Simulation summary

Q: What does DFT (r2SCAN) give for ZnK2GeSe4 in I-42m, No. 121?
A: The total magnetic moment per atom is 0.00 Bohr magnetons per atom.

Q: What does DFT (r2SCAN) give for Al$_{2}$Si$_{2}$O$_{7}$ in Fdd2, orthorhombic?
A: The total magnetic moment per atom is 0.00 Bohr magnetons per atom.

Q: What does r²SCAN+U give for MoInO$_{3}$ in R-3, rhombohedral?
A: The total magnetic moment per atom is 0.00 Bohr magnetons per atom.

Task: estimate the DFT (r2SCAN) result for Ti2NbAg4Au2In in P4/mmm.
Answer: total magnetic moment per atom 0.00 Bohr magnetons per atom

Task: estimate the DFT (r2SCAN) result for Au$_{3}$SbS$_{3}$ in R3c, rhombohedral.
Answer: total magnetic moment per atom 0.00 Bohr magnetons per atom

Q: What does DFT (r2SCAN) give for Ga$_{2}$In$_{2}$ZnHg$_{3}$Cs$_{4}$Te$_{12}$ in C2/c, monoclinic?
A: The total magnetic moment per atom is 0.00 Bohr magnetons per atom.

Task: estimate the DFT (r2SCAN) result for PdTiZr$_{2}$ in Cmcm, orthorhombic.
Answer: total magnetic moment per atom 0.00 Bohr magnetons per atom

Task: estimate the DFT (r2SCAN) result for Zr$_{3}$Y$_{2}$Li$_{4}$N$_{7}$ in P-3m1, trigonal.
Answer: total magnetic moment per atom 0.00 Bohr magnetons per atom

Q: What does DFT (r2SCAN) give for Al$_{6}$PtPd$_{2}$ in Immm, orthorhombic?
A: The total magnetic moment per atom is 0.00 Bohr magnetons per atom.

Task: estimate the DFT (r2SCAN) result for CsIO$_{3}$ (caesium iodate) in Pmn2$_{1}$, orthorhombic.
Answer: total magnetic moment per atom 0.00 Bohr magnetons per atom

Task: estimate the DFT (r2SCAN) result for SnPa$_{2}$N$_{2}$ in I4/mmm, tetragonal.
Answer: total magnetic moment per atom 0.00 Bohr magnetons per atom

Q: What does DFT (r2SCAN) give for ZnCu$_{4}$ in I4/m, tetragonal?
A: The total magnetic moment per atom is 0.00 Bohr magnetons per atom.

Q: What does DFT (r2SCAN) give for PbPa$_{2}$C in P4/nmm, tetragonal?
A: The total magnetic moment per atom is 0.00 Bohr magnetons per atom.

Q: What does DFT (r2SCAN) give for Hf3Si in I-4?
A: The total magnetic moment per atom is 0.00 Bohr magnetons per atom.

Task: estimate the DFT (r2SCAN) result for TiMgScB$_{6}$ in P6/mmm, hexagonal.
Answer: total magnetic moment per atom 0.00 Bohr magnetons per atom

Task: estimate the DFT (r2SCAN) result for Hf$_{3}$MgN$_{4}$ in Pm-3m, cubic.
Answer: total magnetic moment per atom 0.00 Bohr magnetons per atom

Q: What does r²SCAN+rVV10 give for PtPbO3 in R-3, No. 148?
A: The total magnetic moment per atom is 0.00 Bohr magnetons per atom.

Task: estimate the DFT (r2SCAN) result for Ga$_{3}$Co$_{2}$Mn in P4/mmm, tetragonal.
Answer: total magnetic moment per atom 0.00 Bohr magnetons per atom

Task: estimate the DFT (r2SCAN) result for Ti$_{4}$Li$_{2}$NaO$_{8}$ in P-4m2, tetragonal.
Answer: total magnetic moment per atom 0.00 Bohr magnetons per atom

Task: estimate the r²SCAN+rVV10 result for Sn$_{2}$AgSbTe$_{2}$Se$_{2}$ in Cmmm, orthorhombic.
Answer: total magnetic moment per atom 0.00 Bohr magnetons per atom

Task: estimate the PBE0 result for Ba$_{3}$Si$_{6}$O$_{6}$C$_{3}$N$_{10}$ in P1, triclinic.
Answer: total magnetic moment per atom 0.00 Bohr magnetons per atom

Task: estimate the r²SCAN+rVV10 result for Mo$_{2}$NbHg$_{2}$KTe$_{2}$Se$_{4}$ in C2, monoclinic.
Answer: total magnetic moment per atom 0.00 Bohr magnetons per atom

Q: What does DFT (r2SCAN) give for InMg in Fd-3m, cubic?
A: The total magnetic moment per atom is 0.00 Bohr magnetons per atom.

Task: estimate the DFT (r2SCAN) result for AlInCu$_{2}$Se$_{4}$ in I-4, tetragonal.
Answer: total magnetic moment per atom 0.00 Bohr magnetons per atom